Compound  Symmetry  System  Theory  Result
NiZnS₄ (nickel zinc sulfide)  P2₁/c, No. 14  (010) surface, film thickness 11.4 Å  r2SCAN meta-GGA  mean nearest-neighbour distance 2.166 Å; slab thickness between the outermost nuclei 9.983 Å; minimum interatomic distance 2.043 Å
InTe  Fm-3m  (001) surface, 12.6 Å film  GGA-PBE  mean nearest-neighbour distance 3.076 Å; slab thickness between the outermost nuclei 10.04 Å; minimum interatomic distance 3.039 Å
Ni₂InSb (nickel indium antimonide)  Pmn2₁, No. 31  (010) surface, film thickness 6.1 Å  GGA-PBEsol  mean nearest-neighbour distance 2.465 Å; slab thickness between the outermost nuclei 5.306 Å; minimum interatomic distance 2.421 Å
Sr₂CuO₂I₂  I4/mmm, No. 139  nanosheet, 1 ML  PBE+D3(BJ)  mean nearest-neighbour distance 2.566 Å; thickness d from the bottommost to the topmost atom 6.836 Å; lattice parameter along the a axis 4.029 Å
(111)-oriented Ag surface  -  film thickness 16.4 Å  GGA-PBEsol  mean nearest-neighbour distance 2.862 Å; slab thickness between the outermost nuclei 14.03 Å; minimum interatomic distance 2.858 Å
(010)-oriented ordered Sc₀.₅Ga₀.₅N surface  Pmc2₁, No. 26  film thickness 11.8 Å  GGA-PBEsol  mean nearest-neighbour distance 1.976 Å; slab thickness between the outermost nuclei 9.690 Å; minimum interatomic distance 1.942 Å
(110)-oriented Co surface  Fm3̄m, No. 225  film thickness 9.8 Å  GGA-PBEsol  mean nearest-neighbour distance 2.370 Å; slab thickness between the outermost nuclei 8.337 Å; minimum interatomic distance 2.332 Å
ordered Sb₂Se₁.₅Te₁.₅  Pm, No. 6  nanosheet, 2-layer  PBE+D3(BJ)  mean nearest-neighbour distance 2.764 Å; thickness d from the bottommost to the topmost atom 24.26 Å; mean interlayer d-spacing 12.40 Å